amorphous InGaZnO4 (quenching rate = 270 K/ps) with one O atom replaced by N, site: O, original neighbors: Ga 1.87 Å, Ga 1.92 Å, In 2.18 Å, Zn 2.22 Å, Fermi level: CBM, reference states: ½N2 and ½O2 by r2SCAN meta-GGA (remark: a learned potential made the glass; not checked against measurements, and a related check on crystals missed; a single hole may be bound too weakly; one site in one model; may include the glass's own relaxation) => ΔE_f (charge 0) 4.72 eV
SiHN(CH3)2* on Mo(110) by rev-vdW-DF2 (remark: this method missed its lab check) => ΔE_f [CH4(g)/NH3(g)/SiH4(g)/H2(g) reference] -0.59 eV
NH2 adsorbed on the Ru(0001) surface precovered with 7.9 × 10^14 O atoms/cm², slab area 1.02 × 10⁻¹⁴ cm² per cell by rev-vdW-DF2 (remark: this method missed its lab check on clean surfaces) => ΔE_form (ref. NH3(g) and H2(g)) -0.45 eV, change in adsorbate binding energy from the clean surface (positive = weakened, negative = strengthened) 0.30 eV
CH2C(O)CHC(CH)O adsorbed on Rh(111) by optB88-vdW//rev-vdW-DF2 (remark: the same calculation in rev-vdW-DF2 missed its lab check) => energy of formation from CH4(g), H2O(g) and H2(g) 5.47 eV